Computed values

Q: What does HSE06 give for NpSbBr₆ (C2)?
A: The calculated direct gap Eg^dir is 3.26 eV.

Task: estimate the r²SCAN + SOC result for magnesium nitrate (Pa-3).
Answer: valence-band spin splitting 0.00 meV, spin-splitting parameter α of the valence band 0.00 eV Å, spin-splitting energy ΔE (CB) 0.00 meV and linear spin-splitting coefficient of the conduction band 0.00 eV Å